Computed values

| compound | system | method | remark | result |
|---|---|---|---|---|
| amorphous In-Ga-Zn oxide (In:Ga:Zn = 1:2:1) | O atom (bonded to 3 Ga; 3.64 Å from the defect) at an O vacancy (charge +2; the missing O was bonded to 1 In and 2 Zn; nearest metals Zn at 2.0 Å, In at 2.0 Å, Zn at 2.1 Å, Ga at 3.5 Å and In at 3.7 Å) | DFT-r2SCAN | such values missed their lab check; a learned potential made the glass; includes a lasting rearrangement of the glass | quadrupole coupling C_Q of ¹⁷O 4.13 MHz; field-gradient asymmetry η 0.47 |
| Ga-Zn-O in the amorphous phase (Ga:Zn at. ratio 1:1) | O atom (bonded to 2 Ga and 1 Zn at 1.83 to 2.00 Å), non-defective cell, melt-quench realization 7 | HSE06 on r2SCAN geometries | such values missed their lab check; a learned potential made the glass; the sign means little, as η is near 1 | quadrupole coupling C_Q of ¹⁷O 4.24 MHz |
| In-Ga-O in the amorphous phase (In:Ga at. ratio 1:2) | O atom (bonded to 1 In and 3 Ga; 2.91 Å from the defect) at an O vacancy holding one H (charge +1; as H on metal; the missing O was bonded to 3 In and 1 Ga; nearest metals Ga at 1.9 Å, In at 2.1 Å, In at 2.3 Å, In at 2.7 Å and In at 3.6 Å) | LAK on r2SCAN geometries | such values missed their lab check; a learned potential made the glass; the sign means little, as η is near 1 | quadrupole coupling C_Q of ¹⁷O -3.97 MHz |
| amorphous In-Ga-Zn oxide (In:Ga:Zn = 4:1:1) | O atom (bonded to 2 In and 2 Zn; 3.82 Å from the defect) at two interstitial H from a split H2 (charge 0; as one H on metal and a hydroxyl; the metals nearest to either H are In at 1.8 Å, In at 2.6 Å, In at 2.6 Å, In at 2.6 Å and In at 2.7 Å) | LAK on r2SCAN geometries | such values missed their lab check; a learned potential made the glass | quadrupole coupling C_Q of ¹⁷O 1.68 MHz |
| amorphous multicomponent oxide with In, Ga and Zn cations in a mole ratio of 2:3:1 | O atom (bonded to 2 In and 1 Ga at 1.82 to 2.17 Å), non-defective cell, melt-quench realization 3 | HSE06 on r2SCAN geometries | such values missed their lab check; a learned potential made the glass | quadrupole coupling C_Q of ¹⁷O 4.75 MHz |
| In-Zn-O in the amorphous phase (In:Zn at. ratio 1:3) | O atom (bonded to 1 In and 3 Zn; 3.18 Å from the defect) at interstitial H (charge -1; as H on metal; nearest metals Zn at 1.7 Å, In at 1.9 Å, Zn at 2.2 Å, In at 2.5 Å and Zn at 2.9 Å) | HSE06 on r2SCAN geometries | such values missed their lab check; a learned potential made the glass; usually not the lowest form at this charge | quadrupole coupling C_Q of ¹⁷O 3.43 MHz |
| amorphous multicomponent oxide with In, Ga and Zn cations in a mole ratio of 1:3:6 | O atom (bonded to 1 In and 3 Zn; 3.83 Å from the defect) at interstitial H (charge +1; as a hydroxyl; nearest metals Zn at 2.3 Å, Zn at 2.4 Å, Ga at 2.5 Å, Zn at 2.6 Å and Ga at 2.7 Å) | LAK on r2SCAN geometries | such values missed their lab check; a learned potential made the glass; the sign means little, as η is near 1 | quadrupole coupling C_Q of ¹⁷O -2.79 MHz |
| Ga-Zn-O in the amorphous phase (Ga:Zn at. ratio 1:5) | O atom (bonded to 3 Ga; 2.67 Å from the defect) at interstitial H (charge -1; as H on metal; nearest metals Zn at 1.6 Å, Ga at 1.7 Å, Ga at 3.1 Å, Zn at 3.2 Å and Zn at 3.4 Å) | DFT-r2SCAN | such values missed their lab check; a learned potential made the glass; usually not the lowest form at this charge | quadrupole coupling C_Q of ¹⁷O 5.00 MHz; field-gradient asymmetry η 0.47 |
| amorphous multicomponent oxide with In, Ga and Zn cations in a mole ratio of 1:4:1 | O atom (bonded to 1 In, 1 Ga and 2 Zn; 3.60 Å from the defect) at an O vacancy with one H 3.1 Å away (charge -1; as H on metal; the missing O was bonded to 3 Ga; the metals nearest to the vacant site are Ga at 1.6 Å, Ga at 2.3 Å, Ga at 2.6 Å, Ga at 3.0 Å and Zn at 3.2 Å) | DFT-r2SCAN | such values missed their lab check; a learned potential made the glass; it may ionize in a larger cell; metals trap two of the electrons, and in HSE06 such forms are almost never as stable as charge +1; includes a lasting rearrangement of the glass | quadrupole coupling C_Q of ¹⁷O 2.65 MHz; field-gradient asymmetry η 0.39 |
| In-Ga-O in the amorphous phase (In:Ga at. ratio 2:1) | O atom (bonded to 3 In and 1 Ga at 1.84 to 2.57 Å), non-defective cell, melt-quench realization 4 | HSE06 on r2SCAN geometries | such values missed their lab check; a learned potential made the glass | quadrupole coupling C_Q of ¹⁷O 3.15 MHz |
| amorphous InGaZnO4 | O atom (bonded to 1 In, 2 Ga and 1 Zn; 3.01 Å from the defect) at an O vacancy with one H 2.7 Å away (charge -1; as H on metal; the missing O was bonded to 1 In and 3 Zn; the metals nearest to the vacant site are In at 1.4 Å, Zn at 2.2 Å, Zn at 2.4 Å, Zn at 3.0 Å and In at 3.2 Å) | LAK on r2SCAN geometries | such values missed their lab check; a learned potential made the glass; metals trap two of the electrons, and in HSE06 such forms are almost never as stable as charge +1; includes a lasting rearrangement of the glass | quadrupole coupling C_Q of ¹⁷O -1.38 MHz |
| Ga-Zn-O in the amorphous phase (Ga:Zn at. ratio 5:1) | O atom (bonded to 3 Ga at 1.87 to 2.19 Å), non-defective cell, melt-quench realization 8 | DFT-r2SCAN | such values missed their lab check; a learned potential made the glass | quadrupole coupling C_Q of ¹⁷O 4.30 MHz; field-gradient asymmetry η 0.81 |
| amorphous In-Zn oxide (In:Zn = 2:1) | O atom (bonded to 3 In; 3.64 Å from the defect) at an O vacancy holding one H (charge +1; as H on metal; the missing O was bonded to 3 In; nearest metals In at 2.0 Å, In at 2.3 Å, In at 3.4 Å, In at 3.6 Å and In at 3.8 Å) | DFT-r2SCAN | such values missed their lab check; a learned potential made the glass | quadrupole coupling C_Q of ¹⁷O 5.09 MHz; field-gradient asymmetry η 0.32 |
| amorphous In-Ga-Zn oxide (In:Ga:Zn = 2:1:3) | O atom (bonded to 1 In and 2 Zn; 3.73 Å from the defect) at interstitial H (charge -1; as a hydroxyl; nearest metals Zn at 2.5 Å, In at 2.5 Å, Zn at 2.5 Å, Zn at 2.6 Å and In at 2.7 Å) | DFT-r2SCAN | such values missed their lab check; a learned potential made the glass; it may ionize in a larger cell; metals trap two of the electrons, and in HSE06 such forms are almost never as stable as charge +1 | quadrupole coupling C_Q of ¹⁷O 4.30 MHz; field-gradient asymmetry η 0.68 |
| In-Zn-O in the amorphous phase (In:Zn at. ratio 5:1) | O atom (bonded to 4 In at 2.05 to 2.28 Å), non-defective cell, melt-quench realization 6 | DFT-r2SCAN | such values missed their lab check; a learned potential made the glass | quadrupole coupling C_Q of ¹⁷O 2.02 MHz; field-gradient asymmetry η 0.25 |
| amorphous In-Ga-Zn oxide (In:Ga:Zn = 5:1:6) | O atom (bonded to 2 In and 2 Zn at 1.97 to 2.22 Å), defect-free, quenched sample 5 | HSE06 on r2SCAN geometries | such values missed their lab check; a learned potential made the glass | quadrupole coupling C_Q of ¹⁷O 3.12 MHz |